First-principles data

At the PET-MAD-S 1.6 (machine-learned potential) level, Y5Si3B (P63/mcm) (remark: without LO-TO splitting) shows a top zone-centre optical mode of 414 cm^-1.

According to PET-OMat-S (machine-learned potential), Sr₂TiCrO₆ (P4/mmm) (remark: without LO-TO splitting) has a top zone-centre optical mode of 612 cm^-1.

According to MEAM (force field), Fe₃Co₂Ni₇ (P-4m2) (remark: without LO-TO splitting) has a top zone-centre optical mode of 303 cm^-1.

According to PBE, In2GaP3 (I-4m2) (remark: without LO-TO splitting) has a top zone-centre optical mode of 333 cm^-1.

According to PBE, dihafnium silicide (Hf₂Si) (R-3m) (same cell size and shape as Ti₂Si) (remark: without LO-TO splitting) has a top zone-centre optical mode of 455 cm^-1.

At the PET-OMat-S (machine-learned potential) level, C₁₁Si (Cm) (remark: without LO-TO splitting) shows a top zone-centre optical mode of 1258 cm^-1.

At the LDA level, alpha-titanium nitride bromide (Pmmn) (+1.5% (001) biaxial strain, out-of-plane dimension fixed) (remark: without LO-TO splitting) shows a top zone-centre optical mode of 634 cm^-1.

At the LDA level, CuAlSiSe₄ (I-4) (remark: without LO-TO splitting) shows a top zone-centre optical mode of 421 cm^-1.

At the EAM (force field) level, Al₂Mo (P-3m1) (remark: doubtful; without LO-TO splitting) shows a top zone-centre optical mode of 280 cm^-1.

According to r²SCAN+rVV10, ordered Zr₀.₅Ti₀.₅SSe (P3m1) (remark: without LO-TO splitting) has a top zone-centre optical mode of 346 cm^-1.

According to PBE, CuAu-I ordered InGaAs2 (P-4m2) (+3% uniaxial strain along [110], other dimensions held) (remark: without LO-TO splitting) has a top zone-centre optical mode of 224 cm^-1.

According to PET-OMat-S (machine-learned potential), GeSi5 (P3m1) (+0.75% biaxial strain in the (0001) plane) (remark: without LO-TO splitting) has a top zone-centre optical mode of 489 cm^-1.